compound & space group & method & atomic volume [Å³ per atom] \\
\hline
Ba$_2$CuPd$_3$Zn$_4$ & C222 & DFT-HSE06 & 21.6 \\
In$_2$Pb$_3$S$_3$Te$_3$ & R3m & rVV10 & 30.2 \\